{"formula": "tetragonal TiW8Bi", "sg": "I4/mmm, No. 139", "case": "no spin", "xc": "DFT (r2SCAN)", "atomic volume [Å^3/atom]": 17.8}
{"formula": "TlIn7S8", "sg": "R3m", "xc": "hybrid DFT (HSE06)", "calculated energy band gap [eV]": 1.44}
{"formula": "trigonal Mo4N2H", "sg": "P-3m1, No. 164", "case": "spin-orbit: if heavy", "xc": "isotropic Eliashberg theory in r2SCAN", "superconducting critical temperature T_c from the isotropic Eliashberg equations [K]": 0.4}
{"formula": "rhombohedral Sn2GeI6", "sg": "R-3, No. 148", "xc": "r2SCAN+rVV10", "K_0 [GPa]": 16}
{"formula": "In4TeSe2", "sg": "Pnnm", "xc": "hybrid DFT (HSE06)", "calculated energy band gap [eV]": 0.29}
{"formula": "trigonal VBO4", "sg": "P3_121, No. 152", "case": "element: V", "xc": "r2SCAN+U, harmonic", "lowest ω_opt(Γ) (r2SCAN+U, < 0 if imaginary) [cm⁻¹]": 54, "highest zone-centre mode frequency from r²SCAN+U, neglecting LO–TO splitting [cm⁻¹]": 1116, "r2SCAN+U frequency of the lowest cell-doubling zone-boundary phonon (imaginary modes listed as negative) [cm⁻¹]": 46, "imaginary soft-mode frequency from r2SCAN with a Hubbard U correction (most negative value, 0 if none) [cm⁻¹]": 0, "maximum phonon frequency (r2SCAN+U) [cm⁻¹]": 1131, "average phonon frequency (r2SCAN+U) [cm⁻¹]": 532}
{"formula": "rhombohedral Ag7Mg3Co7Pt3Au6O26", "sg": "R3, No. 146", "case": "temperature: 300, grain: 50", "xc": "Boltzmann equation in r2SCAN+U", "κ_l,avg (300 K, phonon BTE, r2SCAN+U) [W/(m K)]": 11.89, "lattice thermal conductivity along the least conductive direction at room temperature (BTE, r2SCAN+U) [W/(m K)]": 10.39, "r2SCAN+U Boltzmann-transport phonon thermal conductivity anisotropy factor (highest/lowest direction) at room temperature": 1.43, "mean phonon Γ/ω at room temperature (r2SCAN+U BTE) [%]": 0.55, "r2SCAN+U direction-averaged lattice thermal conductivity κ_L for 50 nm grains at room temperature [W/(m K)]": 4.3}
{"formula": "orthorhombic TiVOs6B16", "sg": "Amm2, No. 38", "xc": "DFT (r2SCAN)", "ΔH_f [eV/atom]": -0.38}
{"formula": "CsNaCaI3Br", "sg": "Pnma", "xc": "DFT (r2SCAN)", "K_0 [GPa]": 12}
{"formula": "TiW4Si3", "sg": "I4/mcm", "xc": "DFT (r2SCAN)", "atomic volume [Å^3/atom]": 14.4}
{"formula": "orthorhombic Sc6Ag5(100) surface", "sg": "Immm, No. 71", "xc": "DFT (r2SCAN)", "WF [eV]": 3.56}
{"formula": "orthorhombic Ti2Nb4SnTe", "sg": "Pmmm, No. 47", "xc": "r2SCAN+rVV10", "calculated energy band gap [eV]": 0.00}
{"formula": "rhombohedral NiSn(BO3)2", "sg": "R-3, No. 148", "case": "temperature: 300", "xc": "Boltzmann equation in r2SCAN+U", "remark": "without scattering by spins", "κ_l,avg (300 K, phonon BTE, r2SCAN+U) [W/(m K)]": 17.05, "lattice thermal conductivity along the least conductive direction at room temperature (r2SCAN+U) [W/(m K)]": 14.6, "r2SCAN+U Boltzmann-transport phonon thermal conductivity anisotropy factor (highest/lowest direction) at room temperature": 1.25}
{"formula": "tetragonal ordered Cd0.5Zn0.5I2", "sg": "I4_1cd, No. 110", "case": "temperature: 300", "xc": "Boltzmann equation in r2SCAN", "lattice thermal conductivity (κ_xx + κ_yy + κ_zz)/3 at room temperature (r2SCAN, BTE) [W/(m K)]": 0.18, "lowest directional κ_L at room temperature (r2SCAN, phonon BTE) [W/(m K)]": 0.16, "lattice thermal conductivity anisotropy ratio κ_max/κ_min at room temperature (BTE, r2SCAN)": 1.50, "mean fractional phonon linewidth ⟨Γ/ω⟩ at room temperature from r²SCAN [%]": 4.5, "proportion of the phonon thermal conductivity due to interband tunnelling at room temperature in r2SCAN [%]": 47}
{"formula": "tetragonal Be2GeS4(100) surface", "sg": "I-42m, No. 121", "xc": "r2SCAN+rVV10", "E_surf [J/m²]": 0.65}
{"formula": "monoclinic Co3AlO6", "sg": "Pc, No. 7", "xc": "DFT (r2SCAN)", "K_0 [GPa]": 273}